DFT results

At the r2SCAN level, NbCuCa2O6 in P2_1/c, monoclinic shows a modulus of elasticity in shear of 89 GPa and a Young's modulus of 227 GPa.
At the r2SCAN level, GaNaGeO4 in R3, rhombohedral shows a modulus of elasticity in shear of 26 GPa and a Young's modulus of 68 GPa.
According to r2SCAN, WBiSbO6 in Pca2_1, orthorhombic has a modulus of elasticity in shear of 46 GPa and a Young's modulus of 107 GPa.
According to r2SCAN, ZnIr2Ni9 in P-3m1, trigonal has a modulus of elasticity in shear of 101 GPa and a Young's modulus of 262 GPa.
According to r²SCAN+rVV10, Mo2TaKSe6 in P-62m, hexagonal has a modulus of elasticity in shear of 24 GPa and a Young's modulus of 59 GPa.
At the r2SCAN level, AlLiO2 in Pmmn, orthorhombic shows a modulus of elasticity in shear of 123 GPa and a Young's modulus of 294 GPa.
At the r2SCAN level, CoAl2 in Fm-3m shows a modulus of elasticity in shear of 55 GPa and a Young's modulus of 145 GPa.
At the r2SCAN level, Cu4Ru2Ba2P5 in P4/mmm, tetragonal shows a modulus of elasticity in shear of 45 GPa and a Young's modulus of 116 GPa.
At the r2SCAN level, CrMgO4 in P3_121, trigonal shows a modulus of elasticity in shear of 6 GPa and a Young's modulus of 15 GPa.
At the r2SCAN level, HgHfB in P-3m1, trigonal shows a modulus of elasticity in shear of 57.4 GPa and a Young's modulus of 151 GPa.
At the r2SCAN level, Zr16PbC8BiTe6 in Amm2, orthorhombic shows a modulus of elasticity in shear of 88 GPa and a Young's modulus of 218 GPa.
At the r²SCAN+rVV10 level, Ca4P2O in I4/mmm shows a modulus of elasticity in shear of 50 GPa and a Young's modulus of 120 GPa.
According to r2SCAN, KNaTlAlF6 in F-43m has a modulus of elasticity in shear of 27 GPa and a Young's modulus of 70 GPa.
According to r²SCAN+U, Mg4AlTi7O16 in P-1 has a modulus of elasticity in shear of 69 GPa and a Young's modulus of 183 GPa.
According to r²SCAN+rVV10, Gd4PbSe3 in I4/mmm, tetragonal has a modulus of elasticity in shear of 43 GPa and a Young's modulus of 109 GPa.
At the r²SCAN+rVV10 level, Al2Zn12CuCs in P-62m, hexagonal shows a modulus of elasticity in shear of 20 GPa and a Young's modulus of 53 GPa.
At the r2SCAN level, SnSe2 in Pna21 shows a modulus of elasticity in shear of 9 GPa and a Young's modulus of 23 GPa.
At the r2SCAN level, ThCe2PbGe4O16 in P1, triclinic shows a modulus of elasticity in shear of 44 GPa and a Young's modulus of 119 GPa.
According to r2SCAN, CsTi2W7Si18N36 in P-6m2 has a modulus of elasticity in shear of 43 GPa and a Young's modulus of 108 GPa.
At the PBEsol level, Ti7C4Bi3 in Immm shows a modulus of elasticity in shear of 59 GPa and a Young's modulus of 146 GPa.
At the r²SCAN+U level, CrGaSr2O6 in Fm-3m, cubic shows a modulus of elasticity in shear of 80 GPa and a Young's modulus of 208 GPa.
At the r²SCAN+rVV10 level, InN in P42/mnm shows a modulus of elasticity in shear of 46 GPa and a Young's modulus of 123 GPa.
According to r2SCAN, SnTe2 in P-3m1 has a modulus of elasticity in shear of 11 GPa and a Young's modulus of 27 GPa.
According to r2SCAN, SnPd5P in P4/mmm, tetragonal has a modulus of elasticity in shear of 44 GPa and a Young's modulus of 121 GPa.
According to r2SCAN, Sr5EuYAlB6O18 in P1, triclinic has a modulus of elasticity in shear of 50 GPa and a Young's modulus of 127 GPa.
According to r2SCAN, MoBiSrLiO6 in Pna2_1, orthorhombic has a modulus of elasticity in shear of 20 GPa and a Young's modulus of 50 GPa.
At the r²SCAN+rVV10 level, SrSeO3 in P21/c shows a modulus of elasticity in shear of 27 GPa and a Young's modulus of 70 GPa.
At the r2SCAN level, AlNbLi2K2As4 in C222, orthorhombic shows a modulus of elasticity in shear of 18 GPa and a Young's modulus of 45 GPa.
At the r²SCAN+rVV10 level, Na3SbTe3 in P2_13, cubic shows a modulus of elasticity in shear of 10 GPa and a Young's modulus of 25 GPa.
At the r2SCAN level, SmIrIn in Pnma shows a modulus of elasticity in shear of 32 GPa and a Young's modulus of 88 GPa.
According to r²SCAN+rVV10, ZrY6N6F2 in R-3m, rhombohedral has a modulus of elasticity in shear of 102 GPa and a Young's modulus of 248 GPa.
At the PBEsol level, orthorhombic ZnSnN2 in Pna21 shows a modulus of elasticity in shear of 67 GPa and a Young's modulus of 174 GPa.